First-principles data

| Formula | Symmetry | System | Theory | Remark | Surface energy σ [J/m2] | experimental value |
|---|---|---|---|---|---|---|
| tetragonal ordered Hf₀.₄Zr₀.₂Ti₀.₄N (110) | I4/mmm, tetragonal | thickness t = 6.6 Å | PET-MAD-S 1.6 (machine-learned potential) | - | 1.40 | - |
| monoclinic Nb₂Mo₃ (100) | C2/m, monoclinic | thickness t = 6.5 Å | DFT-PBEsol | doubtful: it includes the strain energy of another functional's geometry | 3.46 | - |
| rock-salt ZrC (001) | Fm3̄m, cubic | thickness t = 14.0 Å | DFT-PBEsol | - | 1.81 | ZrC (Fm-3m): mean surface energy = 0.9 J/m² |
| K4PtNiH4 | P4/mmm | (110) surface, 11.4 Å film | PET-OMat-S+D3(BJ) (machine-learned potential) | - | 0.35 | - |
| orthorhombic Co₄Cu (001) | Immm, orthorhombic | thickness t = 6.1 Å | DFT-PBE | doubtful: it includes the strain energy of another functional's geometry | 2.82 | - |
| tetragonal SrCo₂Ge₂ (101) | I4/mmm, tetragonal | thickness t = 11.2 Å | PET-MAD-S 1.6 (machine-learned potential) | - | 1.33 | - |
| MoGe2 | Pnma | (100) surface, 9.5 Å film | PET-MAD-S 1.6 (machine-learned potential) | - | 1.73 | - |
| YCo2B2 | I4/mmm | (101) surface, 13.3 Å film | DFT-PBE | - | 2.48 | - |
| delafossite YCuO₂ (112̄0) | R3̄m, rhombohedral | thickness t = 5.3 Å | DFT-PBEsol | - | 1.13 | - |
| orthorhombic InGa₂As₃ (100) | Imm2, orthorhombic | thickness t = 4.1 Å | PET-MAD-S 1.6 (machine-learned potential) | - | 0.51 | - |
| orthorhombic Ag₂O₃ (010) | Fdd2, orthorhombic | thickness t = 9.6 Å | DFT-PBEsol | - | 1.16 | - |
| orthorhombic ordered Zr₀.₅Ti₀.₅Si₂ (010) | Amm2, orthorhombic | thickness t = 7.2 Å | optB88-vdW | doubtful: it includes the strain energy of another functional's geometry | 2.00 | - |
| CoWP | Pnma | (100) surface, 8.7 Å film | DFT-PBE | - | 2.84 | - |
| CdZnS2 | P3m1 | (11-20) surface, 5.9 Å film | DFT-PBEsol | - | 0.41 | - |
| Ru (101̄0) | - | thickness t = 7.0 Å | DFT-PBE | - | 2.95 | - |
| cubic PtInAl (110) | F4̄3m, cubic | thickness t = 11.0 Å | PET-MAD-S 1.6 (machine-learned potential) | - | 1.10 | - |